| Crystal | System | Functional | Remark | BE(Mo 3d5/2) relative to the Fermi edge with single-line experimental calibration [eV] | Mo 3d5/2 relative binding energy (substrate line set to zero) [eV] |
|---|---|---|---|---|---|
| adsorbate-free Mo (110) facet | surface Mo atom (bonded to 10 Mo, and to Si of the adsorbate; level with the adsorbate-free surface's top heavy atom) beside the adsorbed product of the step SiMe3(NMe2) → SiMe3* + NMe2*, adsorbate coverage of 0.89 per nm² | PBEsol ΔSCF on r2SCAN+rVV10 geometries | its lab check passed, but had no case like this; the product may have lower forms | 227.58 | -0.32 |